Simulation summary

crystal; symmetry; system; method; result
orthorhombic SrMg2Au; Cmcm; -; r²SCAN; "cell length a 4.421 Å; unit-cell edge length b 11.34 Å; unit-cell parameter c 8.375 Å"
tetragonal GeSi3; P-4m2; indium substituting for germanium (site 1 of 2), on 1 of 12 sublattice sites; r²SCAN; "cell length a 3.889 Å; unit-cell parameter c 16.62 Å; average distance from the dopant site to its 4 nearest neighbors 2.541 Å; relative change in volume per atom 1.025 %"
trigonal V2WMoS8; P3m1; -; r2SCAN+D3(BJ); "cell length a 3.168 Å; unit-cell parameter c 24.40 Å"
cubic Ba2RuIrGa6; Fm-3m; aluminum substituting for gallium, on 1 of 24 sublattice sites; PBEsol; "cell length a 9.608 Å; average distance from the dopant site to its 2 nearest neighbors 2.397 Å; relative change in volume per atom -0.023 %"
monoclinic InAl3AsSb3; Pm; zinc substituting for aluminum (next to 1 As and 3 Sb), on 1 of 12 sublattice sites; r²SCAN; "cell length a 7.511 Å; unit-cell edge length b 4.310 Å; unit-cell parameter c 7.575 Å; average distance from the dopant site to its 4 nearest neighbors 2.610 Å; relative change in volume per atom -0.486 %"
orthorhombic Ba2Lu2O5; Ima2; -; HSE06; "cell length a 16.54 Å; unit-cell edge length b 6.326 Å; unit-cell parameter c 6.145 Å"
Pt11Al5; P2/m; Zn substituting for Pt (site 1 of 7), 1 in 22; r²SCAN; "cell length a 5.447 Å; unit-cell edge length b 3.952 Å; unit-cell parameter c 10.84 Å; average distance from the dopant site to its 12 nearest neighbors 2.744 Å; relative change in volume per atom -0.380 %"
hexagonal Zr2BiAs; P63/mmc; antimony substituting for bismuth, on 1 of 8 sublattice sites; r²SCAN; "cell length a 3.964 Å; unit-cell parameter c 13.55 Å; average distance from the dopant site to its 6 nearest neighbors 2.985 Å; relative change in volume per atom -0.390 %"